a-In–Ga–Zn–O with cation ratio In:Ga:Zn = 1:1:2, In atom (neighbours O at 2.14, 2.16, 2.17, 2.23, 2.28 and 2.31 Å; nearest metal Zn at 2.79 Å; 3.24 Å from the defect) at interstitial H (charge +1; as a hydroxyl; nearest metals Zn at 2.3 Å, Ga at 2.4 Å, Ga at 2.7 Å, Zn at 2.9 Å and Zn at 3.1 Å) / r²SCAN ΔSCF (remark: not checked against measurements; a learned potential made the glass; includes a lasting rearrangement of the glass; without the cell's charged background, about 0.2 eV higher per unit of positive charge) / core-level In 3d binding-energy shift (relative to its element's mean in the defect-free film): -0.01 eV
amorphous ternary oxide containing indium and zinc in a mole ratio of 2 to 1, metal atom (of those within 4 Å) whose 1s level changes most at interstitial H (charge +1) / LAK ΔSCF on r²SCAN geometries (remark: not checked against measurements; a learned potential made the glass; without the cell's charged background, about 0.2 eV higher per unit of positive charge; some sites include a lasting rearrangement of the glass) / core-level In 3d binding-energy shift (relative to its element's mean in the defect-free film, mean over 4 sites where that is In): -0.03 eV / core-level In 3d binding-energy shift (relative to its element's mean in the defect-free film, lowest of 4 sites where that is In): -0.23 eV / core-level In 3d binding-energy shift (relative to its element's mean in the defect-free film, highest of 4 sites where that is In): 0.18 eV / core-level Zn 2p binding-energy shift (relative to its element's mean in the defect-free film, mean over 4 sites where that is Zn): 0.27 eV / core-level Zn 2p binding-energy shift (relative to its element's mean in the defect-free film, lowest of 4 sites where that is Zn): -0.04 eV / core-level Zn 2p binding-energy shift (relative to its element's mean in the defect-free film, highest of 4 sites where that is Zn): 0.47 eV
a-In–Ga–Zn–O with cation ratio In:Ga:Zn = 2:1:2, In atom (with a share of the trapped electrons; neighbours O at 2.11, 2.18, 2.34 and 2.39 Å; nearest metal Ga at 2.70 Å; 2.01 Å from the defect) at an O vacancy (charge 0; the missing O was bonded to 3 In and 1 Ga; nearest metals Ga at 1.8 Å, In at 2.0 Å, In at 2.4 Å, In at 2.5 Å and Ga at 3.5 Å) / HSE06 ΔSCF on r²SCAN geometries (remark: not checked against measurements; a learned potential made the glass) / core-level In 3d binding-energy shift (relative to its element's mean in the defect-free film): -0.23 eV
a-In–Ga–Zn–O with cation ratio In:Ga:Zn = 3:1:2, In atom (neighbours O at 2.09, 2.13, 2.30 and 2.34 Å; H at 1.74 Å; nearest metal Ga at 3.07 Å; 1.74 Å from the defect) at interstitial H (charge -1; as H on metal; nearest metals In at 1.7 Å, Ga at 2.9 Å, In at 3.0 Å, In at 3.4 Å and In at 3.4 Å) / r²SCAN ΔSCF (remark: not checked against measurements; a learned potential made the glass; usually not the lowest form at this charge; without the cell's charged background, about 0.2 eV higher per unit of positive charge) / core-level In 3d binding-energy shift (relative to its element's mean in the defect-free film): -0.02 eV
amorphous In-Ga-Zn oxide (In:Ga:Zn = 4:2:3), In atom (neighbours O at 2.12, 2.19, 2.21, 2.24 and 2.30 Å; H at 1.83 Å; nearest metal Ga at 3.14 Å; 1.83 Å from the defect) at interstitial H (charge -1; as H on metal; nearest metals In at 1.8 Å, In at 2.1 Å, Zn at 2.5 Å, Ga at 2.5 Å and Zn at 3.2 Å) / HSE06 ΔSCF on r²SCAN geometries (remark: not checked against measurements; a learned potential made the glass; usually not the lowest form at this charge; without the cell's charged background, about 0.2 eV higher per unit of positive charge) / core-level In 3d binding-energy shift (relative to its element's mean in the defect-free film): -0.29 eV
amorphous InGaZnO4 cooled from the melt at 270 K/ps, In atom (with a share of the trapped electrons; neighbours O at 2.10, 2.19 and 2.23 Å; nearest metal Zn at 2.65 Å; 2.6 Å from the defect) at interstitial H (charge -1; as a hydroxyl; nearest metals Ga at 2.4 Å, In at 2.6 Å, In at 2.6 Å, Zn at 3.0 Å and Ga at 3.2 Å) / HSE06 ΔSCF on r²SCAN geometries (remark: not checked against measurements; a learned potential made the glass; it may ionize in a larger cell; metals trap two of the electrons, and in HSE06 such forms are almost never as stable as charge +1; includes a lasting rearrangement of the glass; without the cell's charged background, about 0.2 eV higher per unit of positive charge) / core-level In 3d binding-energy shift (relative to its element's mean in the defect-free film): -0.91 eV
amorphous ternary oxide containing indium and gallium in a mole ratio of 1 to 1, In atom (neighbours O at 2.00, 2.04, 2.23 and 2.39 Å; H at 1.81 Å; nearest metal Ga at 3.26 Å; 1.63 Å from the defect) at an O vacancy holding one H (charge -1; as H on metal; the missing O was bonded to 3 In; nearest metals In at 1.6 Å, In at 2.1 Å, Ga at 3.1 Å, In at 3.5 Å and In at 3.6 Å) / r²SCAN ΔSCF (remark: not checked against measurements; a learned potential made the glass; it may ionize in a larger cell; metals trap two of the electrons, and in HSE06 such forms are almost never as stable as charge +1; without the cell's charged background, about 0.2 eV higher per unit of positive charge) / core-level In 3d binding-energy shift (relative to its element's mean in the defect-free film): 0.02 eV
a-In–Ga–Zn–O with cation ratio In:Ga:Zn = 2:2:1, In atom (with a share of the trapped electrons; neighbours O at 2.13, 2.21, 2.25, 2.37 and 2.45 Å; nearest metal Ga at 2.59 Å; 3.74 Å from the defect) at interstitial H (charge -1; as a hydroxyl; nearest metals Zn at 2.3 Å, Zn at 2.4 Å, Ga at 2.7 Å, Zn at 2.7 Å and Ga at 2.7 Å) / r²SCAN ΔSCF (remark: not checked against measurements; a learned potential made the glass; the structure isn't a minimum in HSE06; metals trap two of the electrons, and in HSE06 such forms are almost never as stable as charge +1; without the cell's charged background, about 0.2 eV higher per unit of positive charge) / core-level In 3d binding-energy shift (relative to its element's mean in the defect-free film): -0.42 eV
amorphous Al2O3 on amorphous InGaZn4O7, In atom (bonded to 6 O at 2.11 to 2.28 Å; 3.4 Å into the amorphous InGaZn4O7 from the interface) in a stack / HSE06 ΔSCF (remark: atoms' shifts narrowly missed their lab check; one small model of the interface) / core-level In 3d binding-energy shift (relative to the mean line inside the amorphous InGaZn4O7): -0.74 eV
a-In–Ga–Zn–O with cation ratio In:Ga:Zn = 1:3:2, In atom (with a share of the trapped electrons; neighbours O at 2.20, 2.27 and 2.35 Å; nearest metal Zn at 2.88 Å; 3.05 Å from the defect) at interstitial H (charge -1; as a hydroxyl; nearest metals Ga at 2.4 Å, Zn at 2.5 Å, In at 3.1 Å, Ga at 3.4 Å and Zn at 3.7 Å) / LAK ΔSCF on r²SCAN geometries (remark: not checked against measurements; a learned potential made the glass; it may ionize in a larger cell; metals trap two of the electrons, and in HSE06 such forms are almost never as stable as charge +1; without the cell's charged background, about 0.2 eV higher per unit of positive charge) / core-level In 3d binding-energy shift (relative to its element's mean in the defect-free film): -0.87 eV
a-In–Ga–Zn–O with cation ratio In:Ga:Zn = 10:1:1, In atom (neighbours O at 2.10, 2.11, 2.15, 2.27 and 2.34 Å; H at 1.89 Å; nearest metal Zn at 2.93 Å; 1.89 Å from the defect) at interstitial H (charge -1; as H on metal; nearest metals In at 1.9 Å, In at 1.9 Å, In at 2.4 Å, Zn at 2.7 Å and In at 3.0 Å) / LAK ΔSCF on r²SCAN geometries (remark: not checked against measurements; a learned potential made the glass; usually not the lowest form at this charge; without the cell's charged background, about 0.2 eV higher per unit of positive charge) / core-level In 3d binding-energy shift (relative to its element's mean in the defect-free film): -0.43 eV
amorphous In-Ga-Zn oxide (In:Ga:Zn = 5:1:6), In atom (neighbours O at 2.12, 2.15, 2.17, 2.17, 2.32 and 2.32 Å; nearest metal In at 2.95 Å), defect-free, quenched sample 3 / LAK ΔSCF on r²SCAN geometries (remark: not checked against measurements; a learned potential made the glass) / core-level In 3d binding-energy shift (relative to its element's mean in the defect-free film): 0.06 eV
bixbyite indium(III) oxide, W_In, charge +3, on the In site with 6 O at 2.13 to 2.23 Å, atom: In with 6 O at 2.13 to 2.40 Å, 3.4 Å from the defect / r²SCAN ΔSCF (remark: such values missed their lab check, which had only other elements) / core-level In 3d binding-energy shift (relative to the same site in the perfect crystal): 1.22 eV / core-level In 3d binding-energy shift (relative to the mean over In's sites in the perfect crystal): 1.18 eV / initial-state part of the In 3d shift (relative to the same site in the perfect crystal): 1.25 eV / final-state (screening) part of the In 3d shift (relative to the same site in the perfect crystal): -0.03 eV
amorphous ternary oxide containing indium and zinc in a mole ratio of 5 to 1, In atom (neighbours O at 2.09, 2.13, 2.18, 2.18 and 2.18 Å; H at 1.87 Å; nearest metal In at 3.13 Å; 1.87 Å from the defect) at an O vacancy holding one H (charge -1; as H on metal; the missing O was bonded to 3 In; nearest metals In at 1.9 Å, In at 2.0 Å, In at 2.4 Å, In at 2.7 Å and Zn at 4.0 Å) / LAK ΔSCF on r²SCAN geometries (remark: not checked against measurements; a learned potential made the glass; the structure isn't a minimum in HSE06; it may ionize in a larger cell; metals trap two of the electrons, and in HSE06 such forms are almost never as stable as charge +1; without the cell's charged background, about 0.2 eV higher per unit of positive charge) / core-level In 3d binding-energy shift (relative to its element's mean in the defect-free film): -0.69 eV
amorphous ternary oxide containing indium and gallium in a mole ratio of 1 to 2, In atom (with a share of the trapped electrons; neighbours O at 2.02, 2.08 and 2.51 Å; nearest metal In at 2.72 Å; 2.62 Å from the defect) at an O vacancy holding one H (charge -1; as H on metal; the missing O was bonded to 2 In and 2 Ga; nearest metals Ga at 1.9 Å, Ga at 2.4 Å, In at 2.5 Å, In at 2.6 Å and In at 2.7 Å) / r²SCAN ΔSCF (remark: not checked against measurements; a learned potential made the glass; metals trap two of the electrons, and in HSE06 such forms are almost never as stable as charge +1; without the cell's charged background, about 0.2 eV higher per unit of positive charge) / core-level In 3d binding-energy shift (relative to its element's mean in the defect-free film): -0.22 eV
a-In–Ga–Zn–O with cation ratio In:Ga:Zn = 1:1:4, In atom (neighbours O at 2.11, 2.14, 2.20 and 2.28 Å; H at 1.80 Å; nearest metal Zn at 3.19 Å; 1.76 Å from the defect) at an O vacancy holding one H (charge +1; as H on metal; the missing O was bonded to 1 In, 1 Ga and 1 Zn; nearest metals In at 1.8 Å, Zn at 2.5 Å, Ga at 2.6 Å, In at 3.2 Å and Zn at 3.4 Å) / HSE06 ΔSCF on r²SCAN geometries (remark: not checked against measurements; a learned potential made the glass; without the cell's charged background, about 0.2 eV higher per unit of positive charge) / core-level In 3d binding-energy shift (relative to its element's mean in the defect-free film): 0.15 eV
amorphous SiO2/amorphous InGaZnO4 heterostructure, In atom (bonded to 5 O at 1.98 to 2.24 Å; 2.9 Å from the defect's centre; 0.2 Å into the amorphous SiO2 from the interface) at an O vacancy with added H (charge +1; 0.4 Å into the amorphous SiO2 from the interface) in a stack / r²SCAN ΔSCF on HSE06 geometries (remark: atoms' shifts narrowly missed their lab check; one small model of the interface; includes this model's interface dipole) / core-level In 3d binding-energy shift (relative to the mean line inside the amorphous InGaZnO4 without the defect): 0.89 eV
a-In–Ga–Zn–O with cation ratio In:Ga:Zn = 4:1:1, In atom (with a share of the trapped electrons; neighbours O at 2.07, 2.10, 2.30 and 2.43 Å; nearest metal Ga at 2.80 Å; 1.67 Å from the defect) at an O vacancy (charge 0; the missing O was bonded to 1 In, 1 Ga and 2 Zn; nearest metals Ga at 1.6 Å, In at 1.7 Å, Zn at 2.4 Å, Zn at 2.5 Å and Zn at 3.5 Å) / r²SCAN ΔSCF (remark: not checked against measurements; a learned potential made the glass) / core-level In 3d binding-energy shift (relative to its element's mean in the defect-free film): -0.27 eV
amorphous Al2O3/amorphous In3GaZn2O8 heterostructure, In atom (bonded to 5 O at 2.06 to 2.31 Å and 1 F at 2.27 Å; bonded to the added F; 6.6 Å into the amorphous In3GaZn2O8 from the interface) at an O vacancy with added 2 F (charge 0; 6.6 Å into the amorphous In3GaZn2O8 from the interface) in a stack / PBEsol ΔSCF on HSE06 geometries (remark: atoms' shifts narrowly missed their lab check; one small model of the interface; includes a wider rearrangement of the stack) / core-level In 3d binding-energy shift (relative to the mean line inside the amorphous In3GaZn2O8 without the defect): 0.05 eV / initial-state part of the In 3d shift (relative to the mean line inside the amorphous In3GaZn2O8 without the defect): -0.01 eV / final-state (screening) part of the In 3d shift (relative to the mean line inside the amorphous In3GaZn2O8 without the defect): 0.06 eV
amorphous HfO2/amorphous InGa3Zn2O8 heterostructure, In atom (bonded to 3 O at 2.04 to 2.13 Å and 1 N at 2.31 Å; bonded to the added N; 5.9 Å into the amorphous InGa3Zn2O8 from the interface) at an O vacancy with added N (charge +1; 6.7 Å into the amorphous InGa3Zn2O8 from the interface) in a stack / HSE06 ΔSCF (remark: atoms' shifts narrowly missed their lab check; one small model of the interface; includes a wider rearrangement of the stack) / core-level In 3d binding-energy shift (relative to the mean line inside the amorphous InGa3Zn2O8 without the defect): 0.31 eV
amorphous ternary oxide containing indium and zinc in a mole ratio of 1 to 1, In atom (neighbours O at 2.10, 2.21, 2.28, 2.37 and 2.45 Å; H at 1.84 Å; nearest metal In at 3.12 Å; 1.84 Å from the defect) at interstitial H (charge -1; as H on metal; nearest metals In at 1.8 Å, Zn at 1.9 Å, In at 2.5 Å, In at 2.8 Å and Zn at 2.8 Å) / HSE06 ΔSCF on r²SCAN geometries (remark: not checked against measurements; a learned potential made the glass; usually not the lowest form at this charge; without the cell's charged background, about 0.2 eV higher per unit of positive charge) / core-level In 3d binding-energy shift (relative to its element's mean in the defect-free film): 0.18 eV
amorphous HfO2/amorphous In3GaZn2O8 heterostructure, In atom (bonded to 4 O at 2.06 to 2.20 Å and 1 N at 2.20 Å; bonded to the added N; 3.1 Å into the amorphous In3GaZn2O8 from the interface) at N on O's site with added H (charge 0; 2.4 Å into the amorphous In3GaZn2O8 from the interface) in a stack / PBEsol ΔSCF on HSE06 geometries (remark: atoms' shifts narrowly missed their lab check; one small model of the interface; a lower structure may be missing) / core-level In 3d binding-energy shift (relative to the same atom without the defect): -0.14 eV / initial-state part of the In 3d shift (relative to the same atom without the defect): -0.08 eV / final-state (screening) part of the In 3d shift (relative to the same atom without the defect): -0.06 eV
a-In–Ga–Zn–O with cation ratio In:Ga:Zn = 2:1:1, In atom (with a share of the trapped electrons; neighbours O at 2.19, 2.20, 2.23 and 2.25 Å; nearest metal In at 2.89 Å; 4.91 Å from the defect) at interstitial H (charge -1; as a hydroxyl; nearest metals Ga at 2.4 Å, Ga at 2.7 Å, In at 2.7 Å, Ga at 2.8 Å and Ga at 3.1 Å) / r²SCAN ΔSCF (remark: not checked against measurements; a learned potential made the glass; the structure isn't a minimum in HSE06; it may ionize in a larger cell; metals trap two of the electrons, and in HSE06 such forms are almost never as stable as charge +1; without the cell's charged background, about 0.2 eV higher per unit of positive charge) / core-level In 3d binding-energy shift (relative to its element's mean in the defect-free film): -0.46 eV
a-In–Ga–Zn–O with cation ratio In:Ga:Zn = 5:1:3, metal atom (of those within 4 Å) whose 1s level changes most at interstitial H (charge +1) / LAK ΔSCF on r²SCAN geometries (remark: not checked against measurements; a learned potential made the glass; without the cell's charged background, about 0.2 eV higher per unit of positive charge; some sites include a lasting rearrangement of the glass) / core-level In 3d binding-energy shift (relative to its element's mean in the defect-free film, mean over 8 sites where that is In): 0.30 eV / core-level In 3d binding-energy shift (relative to its element's mean in the defect-free film, lowest of 8 sites where that is In): -0.12 eV / core-level In 3d binding-energy shift (relative to its element's mean in the defect-free film, highest of 8 sites where that is In): 0.84 eV / core-level In 3d binding-energy shift (relative to its element's mean in the defect-free film, mean over the 5 sites where it's bonded to 5 O): 0.33 eV / core-level In 3d binding-energy shift (relative to its element's mean in the defect-free film, mean over the 3 sites where it's bonded to 6 O): 0.24 eV